[r2SCAN] KGe (I41/acd): K_0 = 18 GPa
[r2SCAN+rVV10] SnCuAgTe3 (Cc): K_0 = 49 GPa
[r2SCAN+U] FeMgSiO4 olivine: K_0 = 137 GPa
[r2SCAN] Fe7Mn6 (R-3m): K_0 = 117 GPa
[r2SCAN] CaPtTeO6 (P312): K_0 = 115 GPa
[r2SCAN+rVV10] MgSnB2O6 (R-3): K_0 = 159 GPa
[r2SCAN+U] alpha-CoSO4: K_0 = 82 GPa
[r2SCAN] Hg5Ac2 (Cmcm): K_0 = 53 GPa
[r2SCAN+rVV10] Si2Te (Cmcm): K_0 = 38 GPa
[r2SCAN] Ti2Cu2La2Ba2O11 (P4/mmm): K_0 = 146 GPa
[r2SCAN+U] CeMn3Cr4O12 (Im-3): K_0 = 219 GPa
[r2SCAN] Ce2FeO5 (Pnma): K_0 = 144 GPa
[r2SCAN+U] Y2FeGaO6 (P21/c): K_0 = 197 GPa
[r2SCAN] MnK3O3 (P21/c): K_0 = 43 GPa
[r2SCAN] LaCu3Cr4O12 (Im-3): K_0 = 228 GPa
[r2SCAN+rVV10] ZrSn2O6 (P-31m): K_0 = 206 GPa